Task: estimate the r2SCAN-D4//ωB97X-D3(BJ) result for the reactant complex of the gas-phase oxidative addition CoCp(CO) + NH3 → CoH(NH2)Cp(CO) (triplet) (remark: not checked against measurements).
Answer: enthalpy minus the summed enthalpies of the isolated reactants, all at 298 K -53.5 kJ/mol

Task: estimate the PBE0-D3(BJ)//ωB97X-D3(BJ) result for the reactant complex of the gas-phase oxidative addition CuCl + CH3OH → CuH(CH3O)Cl (singlet) (remark: not checked against measurements).
Answer: enthalpy minus the summed enthalpies of the isolated reactants, all at 298 K -114.6 kJ/mol

Q: What does r2SCAN-D4//ωB97X-D3(BJ) give for the reactant adduct in the vapor-phase protolysis step MoO2Cl2 + CH3OH → MoO2(CH3O)Cl + HCl (singlet) (remark: not checked against measurements)?
A: The enthalpy minus the summed enthalpies of the isolated reactants, all at 298 K is -44.4 kJ/mol.

Q: What does PBE0-D3(BJ)//ωB97X-D3(BJ) give for the product complex of the gas-phase ligand exchange ZrCl4 + Zn(C2H5)2 → Zr(C2H5)Cl3 + Zn(C2H5)Cl (singlet) (remark: not checked against measurements)?
A: The enthalpy minus the summed enthalpies of the isolated reactants, all at 298 K is -56.4 kJ/mol.

Q: What does PBE0-D3(BJ)//ωB97X-D3(BJ) give for the product-side complex on the gas-phase ligand-exchange pathway from Si(CH3)4 + AlH3 to SiH(CH3)3 + AlH2(CH3) (singlet) (remark: not checked against measurements)?
A: The enthalpy minus the summed enthalpies of the isolated reactants, all at 298 K is -40.3 kJ/mol.

Q: What does ωB97M-V//ωB97X-D3(BJ) give for the product complex of the gas-phase protolysis Ru(C2H5)Cp(CO)2 + HCl → Ru(C2H5)Cl(CO)2 + CpH (singlet) (remark: not checked against measurements)?
A: The enthalpy minus the summed enthalpies of the isolated reactants, all at 298 K is 19.0 kJ/mol.

Q: What does PBE0-D3(BJ)//ωB97X-D3(BJ) give for the entrance-channel complex of the gas-phase PtCl2(CO)2 + H2O → PtH(OH)Cl2(CO)2 oxidative addition (singlet) (remark: not checked against measurements)?
A: The enthalpy minus the summed enthalpies of the isolated reactants, all at 298 K is -19.7 kJ/mol.

Task: estimate the PBE0-D3(BJ)//ωB97X-D3(BJ) result for an intermediate in the gas-phase exchange of ligands between WF6 and BH3 to give WHF5 and BH2F (singlet, with both the old and the new bonds) (remark: not checked against measurements).
Answer: enthalpy minus the summed enthalpies of the isolated reactants, all at 298 K -23.3 kJ/mol

Task: estimate the r2SCAN-D4//ωB97X-D3(BJ) result for the product-side complex on the gas-phase abstraction pathway from MoOCl3 + H to MoOCl2 + HCl (triplet) (remark: not checked against measurements).
Answer: enthalpy minus the summed enthalpies of the isolated reactants, all at 298 K -100.8 kJ/mol

Q: What does PW6B95-D3(BJ)//ωB97X-D3(BJ) give for the reactant-complex minimum on the gas-phase potential energy surface for MoO2Br2 + Si(CH3)(OSiH3)3 → MoO2(CH3)Br + SiBr(OSiH3)3 (singlet; second reactant: a molecular model of a methyl; surface modeled: a low-k organosilicate) (remark: not checked against measurements)?
A: The enthalpy minus the summed enthalpies of the isolated reactants, all at 298 K is -37.3 kJ/mol.

Q: What does PW6B95-D3(BJ)//ωB97X-D3(BJ) give for the reactant complex of the gas-phase ligand exchange SiH3N(CH3)2 + Al(C2H5)3 → SiH3CH2CH3 + Al(N(CH3)2)(C2H5)2 (singlet) (remark: not checked against measurements)?
A: The enthalpy minus the summed enthalpies of the isolated reactants, all at 298 K is -93.1 kJ/mol.

Task: estimate the PBE0-D3(BJ)//ωB97X-D3(BJ) result for the reactant-complex minimum on the gas-phase potential energy surface for C6H5NH2 + Si(NH2)(OSiH3)3 → NH3 + Si(OSiH3)3(NHC6H5) (singlet; second reactant: a molecular model of an amino group on oxide; surface modeled: silicon oxynitride) (remark: not checked against measurements).
Answer: enthalpy minus the summed enthalpies of the isolated reactants, all at 298 K -29.1 kJ/mol

Q: What does PBE0-D3(BJ)//ωB97X-D3(BJ) give for the pre-reaction complex of the gas-phase ligand exchange ZrCl4 + SiH(CH3)3 → ZrHCl3 + SiCl(CH3)3 (singlet) (remark: not checked against measurements)?
A: The enthalpy minus the summed enthalpies of the isolated reactants, all at 298 K is -33.1 kJ/mol.

Task: estimate the PBE0-D3(BJ)//ωB97X-D3(BJ) result for the reactant complex of the gas-phase abstraction WH2Cp2 + Cl → WHCp2 + HCl (doublet) (remark: not checked against measurements; strong spin-orbit coupling is left out).
Answer: enthalpy minus the summed enthalpies of the isolated reactants, all at 298 K -160.8 kJ/mol

Task: estimate the ωB97M-V//ωB97X-D3(BJ) result for the prereaction complex for the insertion MoF5(g) + SiCl2(g) → Mo(SiCl2F)F4(g) (doublet) (remark: not checked against measurements).
Answer: enthalpy minus the summed enthalpies of the isolated reactants, all at 298 K -94.0 kJ/mol

Q: What does PBE0-D3(BJ)//ωB97X-D3(BJ) give for the pre-reaction complex of the gas-phase ligand exchange Nb(CH3)3Cl2 + BH3 → NbH(CH3)3Cl + BH2Cl (singlet) (remark: not checked against measurements)?
A: The enthalpy minus the summed enthalpies of the isolated reactants, all at 298 K is -151.4 kJ/mol.

Q: What does r2SCAN-D4//ωB97X-D3(BJ) give for an intermediate of the gas-phase ligand exchange TiI4 + TiCl4 → TiClI3 + TiCl3I (singlet, with both the old and the new bonds) (remark: not checked against measurements)?
A: The enthalpy minus the summed enthalpies of the isolated reactants, all at 298 K is 32.2 kJ/mol.

Task: estimate the r2SCAN-D4//ωB97X-D3(BJ) result for the reactant-complex minimum on the gas-phase potential energy surface for MoOF4 + SiH(OSiH3)3 → MoH(O)F3 + SiF(OSiH3)3 (singlet; second reactant: a molecular model of a hydride; surface modeled: silica) (remark: not checked against measurements).
Answer: enthalpy minus the summed enthalpies of the isolated reactants, all at 298 K -54.2 kJ/mol

Q: What does PW6B95-D3(BJ)//ωB97X-D3(BJ) give for the reactant complex of the gas-phase protolysis Rh(acac)(cod) + CH3OH → Rh(CH3O)(cod) + Hacac (singlet; Hacac: acetylacetone (enol), acac: acetylacetonate, cod: 1,5-cyclooctadiene) (remark: not checked against measurements)?
A: The enthalpy minus the summed enthalpies of the isolated reactants, all at 298 K is -26.0 kJ/mol.

Q: What does PBE0-D3(BJ)//ωB97X-D3(BJ) give for the product complex of the gas-phase protolysis Rh(C2H4)2(acac) + HCl → Rh(C2H4)2Cl + Hacac (singlet; Hacac: acetylacetone (enol), acac: acetylacetonate) (remark: not checked against measurements)?
A: The enthalpy minus the summed enthalpies of the isolated reactants, all at 298 K is -45.9 kJ/mol.

Q: What does ωB97M-V//ωB97X-D3(BJ) give for the product complex of the gas-phase ligand exchange Rh(C2H4)2(acac) + Al(CH3)3 → Rh(C2H4)2(CH3) + Al(acac)(CH3)2 (singlet; acac: acetylacetonate) (remark: not checked against measurements)?
A: The enthalpy minus the summed enthalpies of the isolated reactants, all at 298 K is -144.9 kJ/mol.

Task: estimate the PBE0-D3(BJ)//ωB97X-D3(BJ) result for the reactant complex of the gas-phase ligand exchange Ir(acac)(CO)2 + BCl3 → IrCl(CO)2 + BCl2OC(CH3)(CHC(CH3)(O)) (singlet; acac: acetylacetonate) (remark: not checked against measurements).
Answer: enthalpy minus the summed enthalpies of the isolated reactants, all at 298 K -8.3 kJ/mol

Task: estimate the r2SCAN-D4//ωB97X-D3(BJ) result for the prereaction complex for gas-phase formation of MoO(OSiF(OSiH3)2)F3 and HF from MoOF4 and SiF(OH)(OSiH3)2 (singlet; second reactant: a molecular model of a silanol beside a fluoride; surface modeled: silica) (remark: not checked against measurements).
Answer: enthalpy minus the summed enthalpies of the isolated reactants, all at 298 K -68.3 kJ/mol

Q: What does PW6B95-D3(BJ)//ωB97X-D3(BJ) (ωB97X-V for some structures) give for the entrance-channel complex of the gas-phase Ni(PF3)3 + HI → NiHI(PF3)3 oxidative addition (singlet) (remark: not checked against measurements)?
A: The enthalpy minus the summed enthalpies of the isolated reactants, all at 298 K is -56.5 kJ/mol.